Simulation summary

B2NAs (space group R3m), in the B2NP lattice
functional: DFT (PBEsol)
mean distance to the nearest neighbour: 1.672 Å
mean distance from the As site to its 4 nearest neighbours: 1.896 Å

HfRhPdSn (space group F-43m), on the lattice of HfRhNiSn
functional: DFT (PBEsol)
mean distance to the nearest neighbour: 2.741 Å
mean distance from the Pd site to its 8 nearest neighbours: 2.741 Å

CaCrOSe (space group Pmn2_1), in the CaCrOS lattice
functional: DFT (PBEsol)
mean distance to the nearest neighbour: 2.063 Å
mean distance from the Se site to its 3 nearest neighbours: 2.379 Å

MnP-type tungsten monophosphide (space group Pnma), +2% [100] uniaxial strain, lateral dimensions fixed
functional: DFT (r2SCAN)
mean distance to the nearest neighbour: 2.476 Å
shortest distance from P to its first shell of neighbours: 2.476 Å
longest distance from P to its first shell of neighbours: 2.878 Å

ZnAlBO4 (space group I-4), (001) plane strained biaxially by +1.6%, remaining dimensions unchanged
functional: DFT (r2SCAN)
mean distance to the nearest neighbour: 1.601 Å
shortest distance from Al to its first shell of neighbours: 1.782 Å
longest distance from Al to its first shell of neighbours: 1.782 Å

NaBaLaCl6 (space group P3), in the NaBaLaBr6 lattice
functional: hybrid DFT (HSE06)
mean distance to the nearest neighbour: 3.044 Å
mean distance from the Cl site to its first shell of neighbours: 3.436 Å

GaAl2BP4 (space group R3m), (0001) plane strained biaxially by +2.4%, remaining dimensions unchanged
functional: DFT (r2SCAN)
mean distance to the nearest neighbour: 2.246 Å
shortest distance from Al to its first shell of neighbours: 2.352 Å
longest distance from Al to its first shell of neighbours: 2.388 Å

AlB2-type zirconium boride (space group P6/mmm), +3% [0001]/[1-100] shear strain
functional: DFT (r2SCAN)
mean distance to the nearest neighbour: 2.056 Å
shortest distance from B to its first shell of neighbours: 1.829 Å
longest distance from B to its first shell of neighbours: 1.829 Å

Ga2CS (space group I-42d), in the Al2CS lattice
functional: DFT (r2SCAN)
mean distance to the nearest neighbour: 2.061 Å
mean distance from the Ga site to its 2 nearest neighbours: 1.956 Å

Li2Be2PSb (space group P4mm), in the Li2Be2PAs lattice
functional: DFT (r2SCAN)
mean distance to the nearest neighbour: 2.358 Å
mean distance from the Sb site to its 4 nearest neighbours: 2.429 Å

rhombohedral LaCuO3, +2.4% [11-20] uniaxial strain, lateral dimensions fixed
functional: DFT (r2SCAN)
mean distance to the nearest neighbour: 2.061 Å
shortest distance from La to its first shell of neighbours: 2.473 Å
longest distance from La to its first shell of neighbours: 2.788 Å

RuNiCu (space group P4mm), in the CoNiCu lattice
functional: DFT (r2SCAN)
mean distance to the nearest neighbour: 2.427 Å
mean distance from the Ru site to its 12 nearest neighbours: 2.529 Å

Sc3AlC (space group Cmmm), on the lattice of Sc3AlO
functional: DFT (r2SCAN)
mean distance to the nearest neighbour: 2.358 Å
mean distance from the C site to its 6 nearest neighbours: 2.197 Å

Ga3PSb2 (space group P3m1), +4.5% [0001]/[11-20] shear strain
functional: DFT (r2SCAN)
mean distance to the nearest neighbour: 2.495 Å
shortest distance from P to its first shell of neighbours: 2.361 Å
longest distance from P to its first shell of neighbours: 2.530 Å

CuSn5 (space group Cmmm), on the lattice of AgSn5
functional: DFT (PBEsol)
mean distance to the nearest neighbour: 3.031 Å
mean distance from the Cu site to its 12 nearest neighbours: 3.202 Å

Cu3Ag (space group I4/mmm), in the Pd3Ag lattice
functional: DFT (r2SCAN)
mean distance to the nearest neighbour: 2.771 Å
mean distance from the Cu site to its 12 nearest neighbours: 2.796 Å